Calculated properties

wurtzite Zn0.67Mg0.33O with Ge on 4.17% of the cation sites and compensating vacancies on 4.17% of the cation sites, stress-free, one quasi-random Zn28Mg16Ge2O48 cell, uniform polarization reversal through the layered hexagonal structure; r2SCAN+rVV10 (remark: not checked against measurements); switching barrier 23.5 meV per formula unit; energy of the reversed state relative to the start, with the dopants left in place -2.5 meV per formula unit; spontaneous polarization (half the charge switched along c) 79.1 μC/cm²